{"compound": "BaTiO3", "space_group": "Pm", "method": "PW91", "computed width of the largest electronic gap close to E_F [eV]": 2.147, "computed HOMO-LUMO gap [eV]": 2.147, "experiment": "BaTiO3 (tetragonal, P4mm): band gap = 3.3 eV"}
{"compound": "cubic KO3Ta", "system": "neutral potassium monovacancy, pure-element reservoirs, 35-atom supercell", "method": "DFT-PBE", "formation energy [eV]": 4.2}
{"compound": "ordered Si0.125Ge0.875", "space_group": "Amm2", "method": "vdW-DF-cx", "computed HOMO-LUMO gap [eV]": 0.015}
{"compound": "Ga3AlP4", "space_group": "P3m1", "method": "DFT-PBE", "cell parameter a [Å]": 3.882, "lattice parameter c [Å]": 12.78}
{"compound": "alpha-Ca", "method": "DFT-PBEsol", "DOS within ~0.2 eV of E_F [states/eV per atom]": 1.286, "mean magnitude of the group velocity on the Fermi surface [10⁵ m/s]": 3.617}
{"compound": "Ag3Fe", "space_group": "Pm-3m", "method": "DFT-PBEsol", "remark": "not the ground state", "bulk modulus B [GPa]": 123}
{"compound": "S4SnTi", "space_group": "Cm", "system": "free-standing 2D crystal, 1 ML", "method": "DFT (LDA)", "DOS within ~0.2 eV of E_F [states/eV per atom]": 0.164}
{"compound": "PtNiSi", "space_group": "P3m1", "system": "(11-20) surface, 3.9 Å film", "method": "DFT-PBE", "DOS within ~0.2 eV of E_F [states/eV per atom]": 0.615}
{"compound": "ordered Bi2S1.5Te1.5", "space_group": "C2/m", "system": "free-standing 2D crystal, 2-layer", "method": "DFT-HSE06", "CBM depth below vacuum [eV]": 4.9}
{"compound": "scheelite-type GeHfO4", "system": "aluminum substitutional on germanium, x_Al = 25%", "method": "TPSS", "total spin moment m_s of the cell [μB]": 1, "maximum local spin moment [μB]": 0.108}
{"compound": "Ag (10-11)", "space_group": "R-3m", "system": "12.3 Å slab", "method": "EAM (force field)", "surface energy γ [J/m2]": 0.7, "experiment": "Ag (Fm-3m): mean surface energy = 1.14 J/m²"}
{"compound": "ordered Sn0.5Ge0.5N (010)", "space_group": "Ima2", "system": "3.8 Å slab", "method": "MACE-MPA-0 (machine-learned potential)", "surface energy γ [J/m2]": 0.8}
{"compound": "SSeSn (110)", "space_group": "I41md", "system": "10.6 Å slab", "method": "DFT-r2SCAN", "CBM depth below vacuum [eV]": 5.2}
{"compound": "Bi", "system": "(0001) slab, around 8 angstroms thick, outermost bismuth swapped out for indium", "method": "PBE+SOC", "WF [eV]": 3.6}
{"compound": "CoAl", "space_group": "C2/m", "system": "(010) surface, 5.8 Å film", "method": "DFT-PBE", "surface energy γ [J/m2]": 2.0}
{"compound": "Al2PAs", "space_group": "P3m1", "system": "Ge substituting for Al (next to 3 As and 1 P), 1 in 18", "method": "DFT-PBE", "cell parameter a [Å]": 3.976, "lattice parameter c [Å]": 6.515, "average distance from the dopant site to its 4 nearest neighbors [Å]": 2.502, "volume change per atom [%]": 0.404}
{"compound": "InN", "space_group": "F-43m", "system": "(110) surface, 7.1 Å film", "method": "DFT-PBEsol", "mean NN distance [Å]": 2.099, "distance between the top and bottom atomic planes of the slab [Å]": 5.380, "smallest interatomic separation [Å]": 2.057}
{"compound": "CoAgSn2", "space_group": "Pmn21", "system": "(100) surface, 5.8 Å film", "method": "DFT-PBEsol", "DOS within ~0.2 eV of E_F [states/eV per atom]": 0.845}
{"compound": "ZrAsBr", "system": "O substituting for Br in a sheet, 1 in 12", "method": "SevenNet-l3i5+D3(BJ) (machine-learned potential)", "energy of substitution [eV]": -1.4}
{"compound": "CsSnBr3", "space_group": "R-3m", "method": "vdW-DF-C09", "V/N [Å³/atom]": 38}
{"compound": "CN2Nb2Ta (010)", "space_group": "Imm2", "system": "8.8 Å slab", "method": "DFT-r2SCAN", "remark": "doubtful: it includes the strain energy of another functional's geometry", "surface energy γ [J/m2]": 1.3}
{"compound": "4H-S2Sn", "system": "free-standing 2D crystal, 2-layer", "method": "optB86b-vdW", "CBM depth below vacuum [eV]": 5.5, "experiment": "S2Sn (P-3m1): electron affinity = 4.2 eV"}
{"compound": "rock-salt PbTe", "system": "bismuth substitutional on tellurium, sublattice concentration 1/16", "method": "DFT-PBEsol", "cell parameter a [Å]": 6.437, "average distance from the dopant site to its 6 nearest neighbors [Å]": 3.199, "volume change per atom [%]": -0.389}
{"compound": "ordered Sc0.5In0.5N", "system": "(110) slab, roughly 9 Å in thickness, a {100} face of the cubic parent, outermost scandium substituted with yttrium", "method": "DFT-PBEsol", "WF [eV]": 3.4}